Calculated properties

Ag2Au6InSb (C2) | PET-OMat-S (machine-learned potential) | formation enthalpy -0.06 eV/atom